Simulation summary

PBEsol ΔSCF on r²SCAN+rVV10 geometries predicts that a surface Ru atom (bonded to 6 Al and 4 Ru, and to C and O of the adsorbate; 0.1 Å above the adsorbate-free surface's top heavy atom; one of 3 alike) beside intact adsorbed W(CO)6 on pristine RuAl(110) (coverage 1.00 per nm²) (remark: its lab check passed, but had no case like this; at best metastable, as a reacted form is lower) has a Ru 3d5/2 relative binding energy (substrate line set to zero) of 0.30 eV.